- Eu2RuH6 (Fm-3m), (111) surface: r²SCAN (remark: on (111), next to Eu and Ru) energy of H2's fragments side by side in r2SCAN 1.38 eV
- ordered HgSe₀.₅S₀.₅ (#152): r²SCAN calculated band gap 1.54 eV
- Al₂Mo₃O₁₂ (#60): r²SCAN elongation of the equilibrium shape 1.04, flatness of the equilibrium shape 1.575, share of the equilibrium shape on its main form of face 38 %, mean surface energy of the equilibrium shape 0.54 J/m², formation energy of a 5 nm particle -2.392 eV per atom, sphericity of the equilibrium shape 0.89
- Cu16Hg7IrSi8Te24S8 (Cm): r²SCAN+rVV10 density 6.40 g/cm³, energy above competing phases 88 meV/atom, cohesive energy 3.33 eV/atom, states at Fermi level 0.00 per eV per atom
- AgZn₂AlSe₄ (#82), neutral selenium vacancy: r²SCAN change of the net moment by a vacancy 0.00 μB
- Ba₂MgB₆O₁₂ (#148): HSE calculated least direct gap 7.55 eV
- HfTe₅ (#63), scheme: MBD-FI, parts: layers: HSE06 without dispersion (on r²SCAN+D4's structures) exfoliation energy in HSE06 without a dispersion term 0.5 meV/Å²
- LiGeSbTe₃ (#8): r²SCAN+rVV10 magnetic moment 0.00 μB per atom
- GdNi2Ga (Pnma): r²SCAN formation energy -0.48 eV per atom
- ScFe₆Sn₆ (0001) (#191): r²SCAN (remark: on (0001), C next to Fe, O to Fe and Sn) energy of CO2's fragments side by side in r2SCAN 0.05 eV
- Ba2Ir3O8 (C2/m), (31-1) surface: r²SCAN surface energy 0.92 J/m²
- ordered CsLiPSe₃ (#14): r²SCAN magnetic moment 0.00 μB per atom
- ordered Cd₀.₇₅Zn₀.₂₅Se (#121): r²SCAN+rVV10 (remark: no self-trapped carrier was found) hole self-trapping energy 0.00 eV
- V₄Fe₅Zn (#123): r²SCAN volume 12.6 Å³ per atom
- L10 CuAu (P4/mmm), (101) surface: r²SCAN (remark: on (101), O next to Cu, H to Au) barrier to splitting adsorbed H2O in r2SCAN 1.42 eV, barrier to splitting gaseous H2O in r2SCAN 1.10 eV, transition-state energy for splitting H2O in r2SCAN 1.099 eV
- CsTe₄ (#14): r²SCAN+rVV10 volume 40.5 Å³ per atom
- Li3BaMnN3 (R-3): r²SCAN density 4.19 g/cm³, energy above competing phases 25 meV/atom, cohesive energy 3.74 eV/atom
- NbNi4 (I4/m): r²SCAN shear modulus 78 GPa, Young's modulus 210 GPa
- PtZn₁₅Sn₁₆Sb₁₆P₁₆ (#1): r²SCAN+rVV10 largest atomic moment 0.25 μB, magnetisation 0.00 T, lead of parallel spins over the best other order -34 meV per magnetic atom
- ScZrN (#187), chlorine interstitial: r²SCAN binding energy of one added Cl atom 1.96 eV, volume that one added Cl atom takes up 14.2 Å³, change of the cell's net moment with one Cl atom added 1.28 μB
- MgZrN₂ (#141): HSE calculated least direct gap 1.61 eV, calculated band gap with spin-orbit coupling 1.58 eV, density 5.26 g/cm³, energy above competing phases -105 meV/atom
- Ba₃In₂Sn₃ (#63): r²SCAN+rVV10 volume 34.3 Å³ per atom
- Sn₈MoO₁₂(SO₄)₇ (#5): r²SCANh calculated band gap with spin-orbit coupling 4.49 eV, density 4.21 g/cm³, energy above competing phases 38 meV/atom
- Dy₂Ir₂Be (#15): r²SCAN volume 18.7 Å³ per atom